HSE06 on r2SCAN geometries gives a Zn atom (bonded to 4 O; 3.29 Å from the defect) at an O vacancy (charge +2; the missing O was bonded to 2 Ga and 1 Zn; nearest metals Ga at 1.6 Å, Ga at 2.0 Å, Zn at 2.4 Å, Ga at 3.3 Å and Zn at 3.3 Å) in amorphous In-Ga-Zn-O (In:Ga:Zn = 1:3:6) (remark: such values missed their lab check; a learned potential made the glass; includes a lasting rearrangement of the glass) a ⁶⁷Zn quadrupole coupling C_Q (eQV_zz/h) of 30.7 MHz.

DFT-r2SCAN gives Pt$_{i}$ migration in vanadium aluminum carbide in P6$_{3}$/mmc a magnetic moment of the platinum atom in the minimum-energy configuration of 0 μB, a ΔV$_{rel}$ (ground state) of 19.7 Å^3, a shortest Pt–Al interatomic distance in the most stable configuration of 2.22 Å and a shortest Pt–V interatomic distance in the most stable configuration of 2.73 Å.

rev-vdW-DF2 gives an ordered monolayer of the alcohol C18H38O (R-OH → RO* + H*, R = octadecyl, H* on a surface anion) on bare tetragonal SrTiO3(001), SrO-ended (4.95 molecules per nm², 3 per cell) (remark: this kind of calculation missed its lab check; such changes were mostly too negative) a work function shift relative to the uncoated surface, from the vacuum potential step in the absence of band bending of 1.78 eV.

rev-vdW-DF2 predicts that the Pt_5 cluster on the clean wurtzite ZnO(10$\bar{1}$0) surface (minimum-energy configuration found, non-reacted with the surface) (remark: the same calculation in r2SCAN+rVV10 missed its lab check; the intact adatom is only metastable; rests on an intact structure that is metastable against reacting with the surface) has a dissociation energy for loss of one atom as an isolated adatom of 2.00 eV.

DFT-r2SCAN gives Ce-doped polar orthorhombic Hf$_{0.5}$Zr$_{0.5}$O$_{2}$ (Pca2₁) with Ce on 12.5% of cation sites ((001) film with ε$_{xx}$ = ε$_{yy}$ = -2% in the film plane, one Hf$_{14}$Zr$_{14}$Ce$_{4}$O$_{64}$ SQS supercell, homogeneous reversal via space group Pbcm, O atoms traversing the cation planes) (remark: the same calculation in r2SCAN+rVV10 missed its lab check; real films switch at far lower fields) a forward intrinsic coercive field (maximum-slope estimate from the switching path) of 15.8 MV/cm and an intrinsic coercive field from max. dE/dP along the path, backward switching of 16.0 MV/cm.

binary-encounter-Bethe (BEB) theory on Hartree-Fock orbitals with an ωB97M-V threshold gives gaseous Fe(CO)4 (name: tetracarbonyliron) (remark: not checked against measurements; a ground state's spin is unsure) an ionization rate constant K$_{iz}$ for Maxwellian electrons at T$_{e}$ = 2 eV of 4.5e-16 m³/s and an ionization rate constant K$_{iz}$ for Maxwellian electrons at T$_{e}$ = 3 eV of 2.5e-15 m³/s.

ωB97M-V/SMD//B3LYP-D4 predicts that the intermediate in the aqueous oxidation of the Si-Si bond of SiF3-SiH2SiH3 (a cluster model of silicon) by peracetic acid (3 further explicit waters, etchant at 1 mol/L, multistep oxidation; at this point: adduct) has a Wiberg bond index (WBI) for the Si-Si bond to the departing group of 0.85, an intrinsic atomic orbital partial charge on the central silicon atom of 1.67 e, an intrinsic atomic orbital (IAO) charge of the departing silicon of 0.10 e and a Si-O WBO (newly formed bond) of 0.50.

rev-vdW-DF2 predicts that Ni(dmap)2 adsorbed on Ni/Si-terminated NiSi(111) precovered with 10.4 O per nm² (1.54 nm² cell, dmap: 1-dimethylamino-2-propoxide) (remark: this method missed its lab check on clean surfaces; the surface itself rearranges; the layer rearranges into a lower form than its reference; an adsorbed state may be short-lived; the layer has a lower arrangement that the search missed; may include a further rebuilding of the surface; the clean surface was searched harder than the layer; it binds differently on the clean surface) has a ΔE$_{ads}$ relative to the clean surface (positive = weaker adsorption) of 1.55 eV.